Within GGA-PBEsol, BaSr2PbO5 (space group P-42m) is found to have a heat of formation of -2.08 eV per atom.
A bismuth-for-tungsten substitution (Bi(W)) (next to 6 Se) in WTaSSe₃ (space group #156) (1 in every 6 substituted) was studied in HSE06+D3(BJ), where its density of states N(E) averaged over approximately EF ± 0.4 eV equals 0.349 states/eV per atom.
A film with its surfaces parallel to the (010) planes of AuHfN (ca. 10 Å thick, in the ordered crystal's own setting, outermost Au sites occupied by Hg) was studied in optB88-vdW, where its theoretical band gap equals 0.00 eV.
Within GGA-PBEsol, the Al₂GeS (110) surface (space group #122) (film thickness 5.9 Å) is found to have a surface energy σ of 0.74 J m-2.
Ni₈Sb (space group #139) was studied in PBEsol+SOC, where its density of states N(E) averaged over approximately EF ± 0.2 eV equals 1.439 states/eV per atom, its highest spin magnetic moment among all atomic sites equals 0.285 Bohr magnetons and its maximum on-site orbital magnetic moment (absolute value) equals 0.022 Bohr magnetons.
ordered MoSi₀.₅Ge₁.₅ (space group #8) was studied in GGA-PBEsol, where its mean atomic volume equals 14.4 Å3/atom.
the Zn₄SSe₂Te (11-20) surface (space group #160) (film thickness 10.0 Å) was studied in r2SCAN+D3(BJ), where its surface energy σ equals 0.47 J m-2.
Within rev-vdW-DF2, a magnesium-for-lithium substitution (Mg(Li)) in WLiF₆ (space group #225) (1 in every 4 substituted) (remark: doubtful: the average over energy may be far from the value at the Fermi level itself, and can even change the other way) is found to have a density of states N(E) averaged over approximately EF ± 0.4 eV of 0.956 states/eV per atom.
Within HSE, a carbon-for-nitrogen substitution (C(N)) (site 1 of 8) in Cr₃W₅N₈ (space group #156) (doped with 12.5% carbon) is found to have a density of states N(E) averaged over approximately EF ± 0.4 eV of 0.307 states/eV per atom, a spin polarisation near the Fermi level of 1.45 %, a total spin moment ms of the cell of 6.497 Bohr magnetons and a highest spin magnetic moment among all atomic sites of 2.030 Bohr magnetons.
Within HSE12, neutral arsenic on the phosphorus site (As(P)) (site 2 of 2) in La₆As₂P₃Se (space group #2) (supercell of 36 atoms) is found to have a density of states N(E) averaged over approximately EF ± 0.4 eV of 0.175 states/eV per atom.
Mn substituting for Fe (site 2 of 2) in LiFeO3 (space group P1) (1 in 6) was studied in r²SCAN (remark: not the ground state), where its substitutional energy equals -1.20 eV.
Within r²SCAN, a neutral vacant lanthanum site (Vac(La)) (next to 3 P and 3 S) in La₈P₄S₃ (space group #12) (supercell of 30 atoms) is found to have an avg. 1NN radial relaxation around the defect (+ outward, − inward) of 0.067 angstrom and a maximum host-atom displacement of 0.075 angstrom.